Simulation summary

formula	space group	case	method	remark	result	experiment
HfN₃Nb₂	C2/m	-	SevenNet-l3i5 (machine-learned potential)	-	modulus of rigidity (Hill average) 87.18 GPa; E_VRH 235.5 GPa; νH 0.351; longitudinal wave velocity of the polycrystalline aggregate 6.172 km s⁻¹; aggregate shear-wave velocity VS 2.959 km s⁻¹; Debye temperature derived from elastic moduli 441.5 K	-
N₃Nb₂Zr₂	I4/mmm	-	AM05	-	V/N 12.6 Å3/atom	-
RuWCN	P-6m2	-	PET-OMat-S (machine-learned potential)	-	V/N 10.3 Å3/atom	-
Se₃TeTiZr	-	2D slab	PBE	doubtful	vacuum work function 5.03 eV	-
cubic perovskite potassium magnesium trifluoride	Pm3̄m	-	PBE	-	density 3.019 g/cm3; ⟨dNN⟩ 2.191 angstrom; length of lattice vector a 4.046 angstrom; average nearest-neighbor distance at the 6-coordinate Mg site 2.023 angstrom	density = 3.2 g/cm³, a = 4.01 Å (E2_1 (perovskite type))
C	R-3m	-	GFN1-xTB (tight binding)	-	energy relative to the diamond cubic phase 214.0 meV per atom	-
As₃GaIn₃P	Pmm2	+1.5% strain applied along the [100] axis	PBEsol	-	V/N 26.3 Å3/atom	-
IIn₂P	P6̄m2	at 1 gigapascals	rev-vdW-DF2	doubtful	me* 1.44 m_0	-